DFT results

Compound	System	Method	Remark	d$_{min}$(O–Hf) [angstrom]	Largest bonded O–Hf distance [angstrom]	Interatomic distance of the O-Al bond (substrate to adsorbate) [angstrom]
clean (001) face of HfO$_2$ in the monoclinic phase	surface O atom (bonded to 2 Hf, and to Al of the adsorbate; 0.1 Å below the adsorbate-free surface's top heavy atom) beside intact adsorbed AlMe2(OiPr), adsorption density 0.95 nm⁻²	r²SCAN+rVV10	the surface is metastable, as it has a lower form; at best metastable, as a reacted form is lower; a bond of the surface opens	2.03	2.16	1.79